DFT results

At the optB88-vdW//rev-vdW-DF2 level, the reaction SiH2I2* → SiH2I* + I* on Si-terminated PtSi(011) (axes b < a < c) precovered with 6.3 Cl per nm² (1.58 nm² cell) (remark: the same calculation in rev-vdW-DF2 missed its lab check on clean surfaces' barriers; the surface itself rearranges; the barrier may be too high, as the path starts above the reactants' lowest state; the layer rearranges into a higher form than its reference, and a lower one may exist) shows an activation barrier from the adsorbed reactant of 1.69 eV and a reverse activation barrier from the separately adsorbed products of 1.38 eV.

At the RPBE//rev-vdW-DF2 level, SiO* → O* + Si* on Ru(0001) shows an activation barrier from the adsorbed reactant of 0.70 eV and an energy of the transition state relative to the gas-phase reactant of -1.44 eV.

According to RPBE//rev-vdW-DF2, the decomposition of surface-bound BHF₂ to surface-bound BHF and fluorine adatom on Mo(321) has an activation barrier from the adsorbed reactant of 0.06 eV and an energy of the transition state relative to the gas-phase reactant of -0.47 eV.

According to r2SCAN+rVV10//rev-vdW-DF2, CH₃CHCH(ads) → CH₂CHCH(ads) + H(ads) on C54-TiSi₂(131) (Si/Ti termination, a < b < c) (remark: the same calculation in rev-vdW-DF2 missed its lab check) has an activation barrier from the adsorbed reactant of 0.33 eV.

At the RPBE//rev-vdW-DF2 level, the reaction Rh(acac)(CO)2* → Rh(acac)(CO)* + CO* on Rh(111) precovered with 10.2 Si per nm² (1.57 nm² cell, acac: acetylacetonate) shows an activation barrier from the adsorbed reactant of 0.83 eV and an energy of the transition state relative to the gas-phase reactant of -0.76 eV.

At the r2SCAN+rVV10//rev-vdW-DF2 level, *SiClF₂ → *SiClF + *F on the Ni/Si-terminated NiSi(111) facet (remark: the same calculation in rev-vdW-DF2 missed its lab check) shows an activation barrier from the adsorbed reactant of 0.65 eV.

According to RPBE//rev-vdW-DF2, dissociation of adsorbed CH₃NCH₂ into CH₃NCH* and H* on Si-terminated CoSi₂(111) has an activation barrier from the adsorbed reactant of 0.65 eV and an energy of the transition state relative to the gas-phase reactant of 0.11 eV.

At the optB88-vdW//rev-vdW-DF2 level, the reaction cyclo[C(CCH)CCHCHCH]* → cyclo[C(CCH)CCCHCH]* + H* on Ir(211) (remark: the same calculation in rev-vdW-DF2 missed its lab check) shows an activation barrier from the adsorbed reactant of 1.17 eV.

At the r2SCAN+rVV10//rev-vdW-DF2 level, decomposition of surface-bound CH₃O to CH₃* and O* on Ru/Si-terminated CsCl-type RuSi (110) (remark: the same calculation in rev-vdW-DF2 missed its lab check; the program warned about an electronic state) shows an activation barrier from the adsorbed reactant of 1.38 eV.

According to RPBE//rev-vdW-DF2, the surface reaction CH₂CCH_ads → CH₂C_ads + CH_ads at the Al/Rh-terminated (110) surface of RhAl has an activation barrier from the adsorbed reactant of 1.81 eV.

At the optB88-vdW//rev-vdW-DF2 level, the surface reaction CH₂CCH_ads → CH₂C_ads + CH_ads at the Al/Sc-terminated (111) surface of Al₃Sc (remark: the same calculation in rev-vdW-DF2 missed its lab check) shows an activation barrier from the adsorbed reactant of 0.90 eV.

According to r2SCAN+rVV10//rev-vdW-DF2, Ti(NH₂)Br₃* → Ti(HBr)(NH)Br₂* on N/Ti-terminated TiN(100) (remark: the same calculation in rev-vdW-DF2 missed its lab check) has an activation barrier from the adsorbed reactant of 3.09 eV.

At the rev-vdW-DF2 level, the reaction BC* → B* + C* on Al/Ni-terminated NiAl(110) (remark: this method missed its lab check; the saddle has no imaginary mode on a rigid slab) shows an activation barrier from the adsorbed reactant of 1.26 eV.

At the optB88-vdW//rev-vdW-DF2 level, the reaction Ta(N(CH3)2)2(NH)* → Ta(N(CH3)2)2* + NH* on N-terminated ε-TaN(10-11) (remark: the same calculation in rev-vdW-DF2 missed its lab check; the saddle has no imaginary mode on a rigid slab; the barrier may be too low, as DFT didn't follow the whole path) shows an activation barrier from the adsorbed reactant of 1.24 eV.

At the optB88-vdW//rev-vdW-DF2 level, the reaction Co(iPr-amd)2* → Co(iPr-amd)* + iPr-amd* on Al/Co-terminated CoAl(110) (iPr-amd: N,N'-diisopropylacetamidinate) (remark: the same calculation in rev-vdW-DF2 missed its lab check; the program warned about an electronic state; the saddle has no imaginary mode on a rigid slab; DFT didn't follow the whole path) shows an activation barrier from the adsorbed reactant of 0.81 eV.

According to optB88-vdW//rev-vdW-DF2, the reaction RuCp2* → Ru(Cp)* + (Cp)* on Al-terminated RuAl(100) (remark: the same calculation in rev-vdW-DF2 missed its lab check; the saddle is mainly another motion than the bond's breaking) has an activation barrier from the adsorbed reactant of 1.66 eV and an energy of the transition state relative to the gas-phase reactant of 1.01 eV.